Computed values

compound & theory & remark & E°_red (vs. SHE) [V] \\
\hline
one-electron reduction of aqueous [VOCl2(H2O)3] to [VCl2(OH)2(H2O)2]⁻ & ωB97M-V/SMD//B3LYP-D4 with 12 explicit outer waters & the method's mean absolute error on like measurements is 0.19 V & 0.32 \\